DFT results

r²SCAN+rVV10 run on 180° domain wall on the (10-10) plane in wurtzite Zn0.833Cd0.167O, IDB* boundary (zigzag), random-alloy model with 216 sites, one configuration only finished: average length of the bonds formed by Zn within a ferroelectric domain = 1.972 Å, average length of the bonds formed by Cd within a ferroelectric domain = 2.170 Å, lav(Zn), domain wall = 1.970 Å, lav(Cd), domain wall = 2.175 Å
HISS run on beta-Si3N4, Si–vacancy defect pair (Si_N–V_N), 3-fold Si-coordinated N site (mean distance 1.73 Å) and 3-fold Si-coordinated N site (mean distance 1.74 Å), total magnetic moment 0 μB for q = 0 and 1 μB for q = -1, metastable configuration for q = -1 (remark: one charge is never the lowest (negative U); such values missed their lab check) finished: relaxation energy in charge state 0, from the equilibrium geometry of charge state -1 = 0.80 eV, Huang–Rhys factor for lattice relaxation after the charge-state change -1 → 0, evaluated in charge state 0 = 15, effective phonon frequency ħΩ for charge state 0 in the 0/-1 configuration coordinate diagram = 44 meV, relaxation energy in charge state -1, from the equilibrium geometry of charge state 0 = 0.78 eV, Huang–Rhys factor for lattice relaxation after the charge-state change 0 → -1, evaluated in charge state -1 = 15, effective phonon frequency ħΩ for charge state -1 in the 0/-1 configuration coordinate diagram = 44 meV
transition-state theory on r²SCAN+rVV10 run on amorphous SiO2 surface bearing 4.1 OH groups per nm², reaction [C6H4N3]* + HfCp(NMe2)3 → NMe2* + [C6H4N3]Hf(C5H5)(NMe2)2 (HfCp(NMe2)3 = (cyclopentadienyl)tris(dimethylamido)hafnium) at a full inhibitor layer of benzotriazole (bound by benzotriazole + OH* → C6H4N3* + H2O; 2.1 per nm²), less one molecule per cell,, 1.45 nm² supercell, gas pressure 10 Pa (remark: not checked against measurements; an unconfirmed saddle; one patch of a glass that a learned potential made; the reference layer relaxed to a lower form; the slab has a lower form; with estimated vibrations) finished: log10 of the prefactor of the reaction from the adsorbed state in s⁻¹ at 250 °C = 10.2, log10 of the rate constant from the adsorbed state in s⁻¹ at 250 °C = 2.6
HSE06 on r²SCAN+rVV10 geometries run on cation–anion codoped Pca2₁ HfO2 (La on 12.5% of cation sites, F on 6.25% of anion sites), stress-free, one Hf28La4O60F4 SQS, homogeneous ferroelectric reversal, oxygen shifting across the cation planes via the Pbcm phase (remark: not checked against measurements) finished: transition-state energy for polarization switching, relative to the initial polar state = 173.8 meV per formula unit
r²SCAN run on H_O defect, a single H in place of O, in a-InGaZnO4 (remark: a learned potential made the glass; not checked against measurements) finished: site-to-site standard deviation of the H incorporation energy into the vacancy from H2 gas, per H, q = 0 (empty) and q = +1 (filled), EF at the CBM = 0.32 eV, site-to-site standard deviation of the H incorporation energy into the vacancy from H2 gas, per H, q = +2 (empty) and q = +1 (filled), EF at the CBM = 0.42 eV
harmonic transition-state theory on r²SCAN+rVV10//rev-vdW-DF2 run on the reaction CF2* → CF* + F* on Ir(211) (remark: the same calculation in rev-vdW-DF2 missed its lab check on barriers) finished: 200 °C forward rate constant, log10(k/s⁻¹) = 5.6, 300 °C forward rate constant, log10(k/s⁻¹) = 6.8, 400 °C forward rate constant, log10(k/s⁻¹) = 7.7, log10(k_rev/s⁻¹) at 300 °C, per site at unit coverages = 0.4
r²SCAN with half a core hole run on a-InGaZnO (In:Ga:Zn = 3:1:1), O atom (neighbours In at 2.10 Å (which has 5 O), In at 2.12 Å (6 O), In at 2.12 Å (5 O); 2.23 Å from the defect) at an O vacancy (charge +2; the missing O was bonded to 3 In; nearest metals In at 2.2 Å, In at 2.2 Å, In at 2.7 Å, In at 3.4 Å and In at 3.6 Å) (remark: such values missed their lab check; a learned potential made the glass; includes a lasting rearrangement of the glass) finished: O K-edge absorption onset shift relative to the same atom without the defect = 0.21 eV, shift in the center of gravity of the O K-edge absorption relative to the same atom without the defect = -0.30 eV
HSE06+D3(BJ)//r²SCAN+rVV10 run on 2-atom aluminum nucleus on the clean monoclinic HfO2(-111) surface, before reaction with the surface (remark: the same calculation in r2SCAN+rVV10 missed its lab check; the heaped form may be barely stable, or a saddle) finished: energy of the heaped or upright form less the flat-lying form = 0.82 eV
HSE06 on r²SCAN geometries run on a-InGaZnO (In:Ga:Zn = 1:3:2), O vacancy holding one H (charge 0; as H on metal; the missing O was bonded to 1 In, 1 Ga and 1 Zn; nearest metals Zn at 1.9 Å, In at 2.2 Å, Ga at 2.9 Å, Zn at 3.3 Å and Zn at 3.7 Å) (remark: not checked against measurements; a learned potential made the glass; this form is never the stable one in HSE06) finished: In, Ga and H hyperfine-induced ESR width (SD of the full spectrum about its centre) = 300.2 mT, RMS field spread σB of the whole In, Ga and H EPR hyperfine pattern about its center of gravity (largest single-nucleus contribution excluded) = 21.4 mT, effective fraction of the ~170-atom cell over which the spin is delocalised (participation ratio) = 0.046
GGA-PBEsol run on Rh (space group Fm-3m, no. 225), close-packed A-step edge (square microfacet) on the (111) face, vicinal model: unreconstructed (112), single-height steps, terrace width = 6.2 Å (remark: such dipoles came out smaller than the few measured ones) finished: electric dipole moment of one repeat length of step (positive for work function change ΔΦ < 0) = 0.142 D
transition-state theory on rev-vdW-DF2//r²SCAN+rVV10 run on β-phase ZrF4(100), ligand transfer F* + SiCl(CH3)3 → Cl* + SiF(CH3)3, which hands Cl to a top Zr atom (originally bonded to 6 F), periodic surface cell, 1.54 nm² in area (remark: r2SCAN+rVV10 missed its lab check on barriers; a lower path may exist) finished: log10 of the kinetic constant in s⁻¹ for the adsorbed molecule passing over the barrier at 150 °C = 1.5, log10 of the kinetic constant in s⁻¹ for the adsorbed molecule passing over the barrier at 250 °C = 3.6, log10 of the kinetic constant in s⁻¹ for the adsorbed molecule passing over the barrier at 350 °C = 5.0
r²SCAN run on tetragonal (P42/nmc) Hf0.5Zr0.5O2 with Gd on 6.25% of the cation sites and compensating vacancies on 1.56% of the O sites, clamped to the polar phase's (001) plane at +1% biaxial strain, in its own lowest orientation, one quasi-random Hf15Zr15Gd2O63 cell (remark: not checked against measurements; the tetragonal cell is distorted, and is tetragonal only on average) finished: shortest pseudocubic lattice parameter = 5.098 Å, intermediate pseudocubic lattice constant = 5.121 Å, largest of the three pseudocubic cell lengths = 5.337 Å